- PdAuSn8 (#21), (010) surface plane, slab thickness = 5.9 Å: MACE-MPA-0 (machine-learned potential) surface energy γ 0.34 J/m2